r²SCAN gives Sc₅Ir₄Sn in P4/mmm, tetragonal a color coordinate L* of 78, an a* of 2, a CIELAB b* (+ yellow, − blue) of 14 and a CIELAB chroma C* of 14.
r²SCAN+rVV10 gives KNaAgBr3 in P21/m an energy separation ΔE to the next valence band of 0.01 eV.
r²SCAN predicts that Ba₃Pd₂Ag in R3̄c, rhombohedral has a free-carrier plasma frequency of 3.18 eV, an rms electron group velocity at EF of 4.63 ×10⁵ m/s, a ρ0 × λ of 24.3 ×10⁻¹⁶ Ω m², a lowest Drude plasma frequency of 2.18 eV, a ħω_p (max) of 4.56 eV and a ρλ product along the best axis of 12.4 ×10⁻¹⁶ Ω m².
r²SCAN+rVV10 predicts that Tl₂DyBiS₄ in P2/m, monoclinic has a first-neighbor distance r(Dy–S) of 2.75 Å, a first-neighbor distance r(Bi–S) of 2.82 Å and a first-neighbor distance r(Tl–S) of 3.16 Å.
r²SCAN+rVV10 gives C5H12Br3Cu2N in P-1 a me* of 0.72 mₑ.
r²SCAN gives La3CoAl3Ge2 in P-62m an average volume per atom of 22 Å3/atom.
r²SCAN gives Zn₃Ga₃Al₂ in P1̄, triclinic a real part of the dielectric function at 633 nm of -44 and an optical dielectric constant (imaginary part, 633 nm) of 34.
r²SCAN gives Pr₂(HPO₃)₃·H₂O in P2₁/c, monoclinic a mean Pr Bader volume of 17.1 Å³, a mean H Bader volume of 6.2 Å³, a mean P Bader volume of 3.7 Å³ and a mean O Bader volume of 16.5 Å³.